Computed values

Pd9Al2Cd (P-3m1), on the lattice of Pd9CdIn2
functional: SevenNet-0 (machine-learned potential)
remark: without LO-TO splitting
maximum zone-center phonon frequency (no LO-TO splitting): 173 cm^-1

Hf2Ta2CN3 (P4mm, No. 99)
functional: PBEsol
remark: without LO-TO splitting
maximum zone-center phonon frequency (no LO-TO splitting): 676 cm^-1

C3IN (P21/m), at 1.5 GPa
functional: LDA+SOC
remark: without LO-TO splitting
maximum zone-center phonon frequency (no LO-TO splitting): 2258 cm^-1

GaAl3P2Sb2 (R3m, No. 160)
functional: PBEsol
remark: without LO-TO splitting
maximum zone-center phonon frequency (no LO-TO splitting): 425 cm^-1

Fe3Ge (Pm-3m, No. 221), -1% uniaxial strain along [111]
functional: PBEsol
remark: without LO-TO splitting
maximum zone-center phonon frequency (no LO-TO splitting): 293 cm^-1

Ge2Sn4Se5Te (P3m1, No. 156), -1% biaxial strain in the (11-20) plane
functional: N12
remark: without LO-TO splitting
maximum zone-center phonon frequency (no LO-TO splitting): 175 cm^-1

CaPdCuZn (R3m)
functional: PBEsol
remark: without LO-TO splitting
maximum zone-center phonon frequency (no LO-TO splitting): 228 cm^-1

SnFBr (C2/m, No. 12), at 6 GPa
functional: rVV10
remark: without LO-TO splitting
maximum zone-center phonon frequency (no LO-TO splitting): 271 cm^-1

ReCrB2 (Amm2, No. 38)
functional: r2SCAN
remark: without LO-TO splitting
maximum zone-center phonon frequency (no LO-TO splitting): 769 cm^-1

Hf4Au4InGa3 (P-43m), at 3 GPa
functional: PET-OMAD-S (machine-learned potential)
remark: without LO-TO splitting
maximum zone-center phonon frequency (no LO-TO splitting): 203 cm^-1

Al4NP2As (Amm2)
functional: PBEsol
remark: without LO-TO splitting
maximum zone-center phonon frequency (no LO-TO splitting): 552 cm^-1

YTi2N3 (I4/mmm, No. 139), at 4.5 GPa
functional: HSE06
remark: without LO-TO splitting
maximum zone-center phonon frequency (no LO-TO splitting): 623 cm^-1